DFT results

Compound	Case	Functional	Remark	Result
Bi_2 cluster on 1L-MoSe₂	most stable of the structures adsorbed flat	r2SCAN+rVV10	-	min. d(Bi–Bi), intracluster 2.68 Å; shortest bond length to surface Se 3.56 Å; overall charge state of the cluster from Bader charge analysis 0.11 e; Hirshfeld net spin population N↑ − N↓ of the cluster 0.1 μB; cluster–support adhesion energy, E_adh (gas-phase cluster fixed in the adsorbed geometry as reference, positive for binding) 0.43 eV
supported Bi_3 cluster on bare β-phase Mo₂N(001)	most stable of the structures adsorbed flat	GGA-PBEsol	-	min. d(Bi–Bi), intracluster 3.41 Å; shortest bond length to surface N 2.58 Å; overall charge state of the cluster from Bader charge analysis -0.28 e; Hirshfeld net spin population N↑ − N↓ of the cluster 0.0 μB; cluster–support adhesion energy, E_adh (gas-phase cluster fixed in the adsorbed geometry as reference, positive for binding) 8.95 eV
a 4-atom Bi cluster on hydroxylated monoclinic HfO2(-111), with 2.3 terminal OH and 2.3 bridging OH per nm²	lowest flat-lying form	r2SCAN+rVV10	the flat form isn't level	min. d(Bi–Bi), intracluster 2.91 Å; shortest bond length to surface O 2.42 Å; overall charge state of the cluster from Bader charge analysis 0.22 e; Hirshfeld net spin population N↑ − N↓ of the cluster 0.0 μB; cluster–support adhesion energy, E_adh (gas-phase cluster fixed in the adsorbed geometry as reference, positive for binding) 1.83 eV